Computed values

With r2SCAN+rVV10, we obtain for the band of the skeletal bend at CH bonded to two C (mixed with the skeletal bend at C bonded to two C and Si; the 3rd highest in wavenumber of 3 such; one mode per cell) at the reacting site after the step O-H* + SiPh(OMe)3 → O-SiPh(OMe)2* + MeOH on amorphous SiO₂ with a surface OH density of 4.1 nm⁻² (1.5 nm² cell) (remark: not checked against measurements; one small patch, and a learned potential made the glass; the product may have lower forms) an infrared intensity (per cell, field normal to the surface) of 0.5 km/mol.
With r2SCAN+rVV10, we obtain for the band of the antisymmetric deformation of CH3 bonded to C (mixed with the antisymmetric deformation of CH3 bonded to N; scissor of CH2 bonded to C and N; 8 modes per cell) at the reacting site after the step Hf(NEtMe)4 → Hf(NEtMe)3* + NEtMe* on pristine Si(100) in the p(2×2) asymmetric-dimer structure (1.2 nm² cell) (remark: not checked against measurements; this method's intensities are noisy on Si and Ge, and weak ones by twofold or more; the product may have lower forms) an infrared intensity (per cell, field normal to the surface) of 4.9 km/mol.